B$_6$Ba$_2$CdO$_{12}$ in R$\bar{3}$, mobile electrons by r²SCAN with spin–orbit coupling → maximum power factor per unit relaxation time (PF/τ) at 300 K 3.1 ×10¹⁰ W/(m K² s), maximum power factor per unit relaxation time (PF/τ) at 600 K 8.6 ×10¹⁰ W/(m K² s), maximum power factor per unit relaxation time (PF/τ) at 900 K 15 ×10¹⁰ W/(m K² s)
As$_4$CdSi$_2$Zn in I$\bar{4}$, p-type transport by r²SCAN with spin–orbit coupling → maximum power factor per unit relaxation time (PF/τ) at 300 K 11 ×10¹⁰ W/(m K² s), maximum power factor per unit relaxation time (PF/τ) at 600 K 38 ×10¹⁰ W/(m K² s), maximum power factor per unit relaxation time (PF/τ) at 900 K 66 ×10¹⁰ W/(m K² s)
LiTaO3 in Pnma, holes by HSE06 with spin–orbit coupling → maximum power factor per unit relaxation time (PF/τ) at 300 K 20 ×10¹⁰ W/(m K² s), maximum power factor per unit relaxation time (PF/τ) at 600 K 38 ×10¹⁰ W/(m K² s), maximum power factor per unit relaxation time (PF/τ) at 900 K 50 ×10¹⁰ W/(m K² s)
Mg(H$_2$PO$_4$)$_2$·2H$_2$O in P2$_1$/c, p-type transport by HSE06 with spin–orbit coupling (remark: The holes are so heavy that they may hop rather than move in bands, which the calculation assumes) → maximum power factor per unit relaxation time (PF/τ) at 300 K 6.1 ×10¹⁰ W/(m K² s), maximum power factor per unit relaxation time (PF/τ) at 600 K 5.3 ×10¹⁰ W/(m K² s), maximum power factor per unit relaxation time (PF/τ) at 900 K 4.4 ×10¹⁰ W/(m K² s)